crystal	case	method	remark	O 1s binding energy shift without final-state effects, relative to the O average in the defect-free film [eV]	defect-induced initial-state shift in the O 1s binding energy of the same atom [eV]
amorphous InGaZnO4 (cooled at 270 K/ps)	O atom (bonded to 1 In, 2 Ga and 1 Zn; 2.40 Å from the defect) at an O vacancy (charge +2; the missing O was bonded to 1 Ga and 2 Zn; nearest metals Ga at 2.0 Å, Ga at 3.0 Å, Zn at 3.0 Å, Zn at 3.0 Å and Ga at 3.1 Å)	r2SCAN meta-GGA	not checked against measurements; a learned potential made the glass; includes a lasting rearrangement of the glass; without the cell's charged background, about 0.2 eV higher per unit of positive charge; with the core hole its sign may differ	0.86	0.41